{"formula": "Cd₂TeS", "sg": "Pna2₁", "xc": "HSEsol", "E_f [eV atom⁻¹]": -0.63}
{"formula": "BaPt3Al4", "sg": "P4/mmm", "xc": "r2SCAN meta-GGA", "shear modulus G [GPa]": 31, "Young modulus [GPa]": 83}
{"formula": "RbHgF₃", "sg": "P6₃/mmc", "xc": "r²SCAN+rVV10", "net magnetization [μ_B/atom]": 0.00}
{"formula": "CaHgO₂", "sg": "R3̄m", "xc": "r²SCAN+rVV10", "mass density [g/cm3]": 6.68, "cohesive energy per atom [eV atom⁻¹]": 4.12}